Task: estimate the r2SCAN+rVV10 result for the etch step CF4(g) → CF3 (on 1 Si) + F (on 1 Si), with the surface's Si-Si parted (CF4 breaking its C-F bond) on Si(111)-(2×2) adatom and rest-atom structure, clean (1.54 nm^2 surface supercell) (remark: not checked against measurements; a spin crossing wasn't calculated).
Answer: intrinsic barrier from the adsorbed state 1.54 eV, E_TS − E_separated reactants 1.32 eV, activation energy of the reverse reaction 3.46 eV and overall barrier (largest rise from any state to a later one) 1.54 eV

Task: estimate the rev-vdW-DF2//r2SCAN+rVV10 result for the etch step (*Ge)3GeCl + HCl(g) → (*Ge)2GeCl2 + *GeH (HCl breaking the Ge-Ge back bond) on Ge(111), with one H on each top Ge atom (1.25 nm² cell) (remark: r2SCAN+rVV10 missed its lab check on barriers).
Answer: ΔE‡ relative to the adsorbed reactants 1.91 eV, energy of the transition state with respect to the infinitely separated reactants 1.67 eV and reverse barrier height 1.19 eV

Task: estimate the HSE06-D3(BJ)//r2SCAN+rVV10 with a ωB97M-V cluster correction result for the reaction O-SnMe3* + NH3 → O-SnMe2(NH2)* + CH4 (co-reactant's ligand exchange; following O-H* + SnMe4 → O-SnMe3* + CH4; the grafted Sn is bonded to one O of the surface) on (101) surface of α-cristobalite SiO₂ with 4.9 Q³ silanols per nm² (slab area 1.63 nm² per cell) (remark: r2SCAN+rVV10 missed its lab check on barriers; a higher saddle may lie on the way).
Answer: barrier height ΔE‡ referenced to the adsorbed reactant state 1.78 eV, barrier height measured from the separated reactants 1.18 eV and reverse E_a, largest rise from a local minimum to a saddle along the reverse path 1.82 eV